Computed values

formula & case & functional & remark & C_Q (e²qQ/h) of ¹⁷O [MHz] & EFG asymmetry parameter η \\
\hline
a-InGaZnO$_4$ cooled at a rate of 270 × 10¹² K/s & O atom (bonded to 3 In and 1 Zn at 1.97 to 2.21 Å), defect-free, melt-quenched sample 7 & r²SCAN & such values missed their lab check; a learned potential made the glass & 2.02 & 0.66 \\